At the rMS-RPBEl level, P substituting for Te (4-fold site) in PdTe4 in Pmna (1 in 32) (remark: doubtful: it includes the strain energy of another functional's geometry) shows an energy of substitution of 0.6 eV.

At the DFT (PBEsol) level, the rhombohedral Ti2Ru3Sb2 (11-20) surface in #160 (10.9 Å thick) shows a conduction band minimum below the vacuum level of 4.2 eV.